Within PET-OMat-S (machine-learned potential), Ba$_2$TiTaO$_6$ (P4/mmm) is found to have a bulk modulus B$_0$ of 158 GPa. Within DFT (PBEsol), WZ indium(III) phosphide is found to have a bulk modulus B$_0$ of 68 GPa. Measurements on InP (cubic, F-43m) find a bulk modulus of 71 GPa. RbTiOSe (Pmm2) was studied in SevenNet-0 (machine-learned potential) (remark: doubtful: it relaxed to a cell whose proportions differ from the given one's by over 8%), where its bulk modulus B$_0$ equals 35 GPa. Fe (I4/mmm) was studied in EAM (force field) (remark: doubtful), where its bulk modulus B$_0$ equals 102 GPa. In the lab, Fe (cubic) shows a bulk modulus of 166.93 GPa (298 K). Within r2SCAN meta-GGA, blue gold (AuIn$_2$) is found to have a bulk modulus B$_0$ of 69 GPa. Within SevenNet-0 (machine-learned potential), CuZn$_2$O$_3$ (Cm) is found to have a bulk modulus B$_0$ of 128 GPa. Within PET-OMat-S (machine-learned potential), ordered Sn$_{1.25}$Si$_{0.75}$C (Pm) is found to have a bulk modulus B$_0$ of 86 GPa. Within r2SCAN meta-GGA, cubic germanium monotelluride is found to have a bulk modulus B$_0$ of 52 GPa. Experiment gives GeTe (R3m) a bulk modulus of 49.9 GPa. ordered InP$_{0.5}$As$_{0.5}$ (P$\bar{4}$m2) was studied in SevenNet-l3i5+D3(BJ) (machine-learned potential), where its bulk modulus B$_0$ equals 60 GPa. CdZn$_3$STe$_3$ (Pmm2) was studied in PET-MAD-S 1.6 (machine-learned potential), where its bulk modulus B$_0$ equals 48 GPa. Within PET-OMat-S (machine-learned potential), Cd$_3$PbSe$_4$ (Pm$\bar{3}$m) is found to have a bulk modulus B$_0$ of 53 GPa. ordered In$_{0.5}$Ga$_{0.5}$As (P3m1) was studied in DFT (PBEsol), where its bulk modulus B$_0$ equals 60 GPa.